formula & space group & case & method & result \\
\hline
Pd2GeSi & P21 & -1.6% biaxial strain in the (001) plane & GGA-PBEsol & d_max from Ge to its first coordination shell 3.353 Å; strain along the (001) plane normal 3.497 % \\
Si₅C₄Ge & Imm2, #44 & -1.5% biaxial strain in the (001) plane & r²SCAN & d_max from Ge to its first coordination shell 2.275 Å; strain along the (001) plane normal 1.083 % \\
GeSi₃O₈ & Pmmm, #47 & -1.5% uniaxial strain along [001] & GGA-PBEsol & d_max from Ge to its first coordination shell 1.860 Å; mean ε_trans 0.154 % \\
GeSiO₄ & Cmmm, #65 & +1.6% biaxial strain in the (001) plane & GGA-PBE & d_max from Ge to its first coordination shell 1.998 Å; strain along the (001) plane normal -0.852 % \\
Y2Al2GeSi & Amm2 & at 8 GPa & GGA-PBEsol & d_max from Ge to its first coordination shell 2.958 Å; volume change -7.197 % \\
Y₂HfGeO₇ & Cm, #8 & at 2.5 GPa & r²SCAN & d_max from Ge to its first coordination shell 1.929 Å; volume change -1.905 % \\
palladium nickel germanide (PdNiGe₂) & Pmn2₁, #31 & - & GGA-PBEsol & d_max from Ge to its first coordination shell 2.886 Å \\
Ge₄SSe₃ & Pm, #6 & at 2 GPa & rev-vdW-DF2 & d_max from Ge to its first coordination shell 2.597 Å; volume change -5.580 % \\
SnGe3O8 & Pmmm & -1.5% biaxial strain in the (001) plane & GGA-PBE & d_max from Ge to its first coordination shell 2.006 Å; strain along the (001) plane normal 0.405 % \\
Pd₂Ni₂GeSi₃ & Pm, #6 & +0.75% biaxial strain in the (010) plane & r²SCAN & d_max from Ge to its first coordination shell 2.747 Å; strain along the (010) plane normal -1.006 % \\
Si₄C₃Ge & Amm2, #38 & - & r²SCAN & d_max from Ge to its first coordination shell 2.222 Å \\
SiGe & Pmma, #51 & +3.6% uniaxial strain along [001] & GGA-PBE & d_max from Ge to its first coordination shell 2.484 Å; mean ε_trans -0.850 % \\